Simulation summary

Q: What does DFT-LDA give for orthorhombic ordered Mg0.75Hg0.25Se (Cmmm) (remark: doubtful: it includes the strain energy of another functional's geometry)?
A: The energy of formation is -0.93 eV/atom.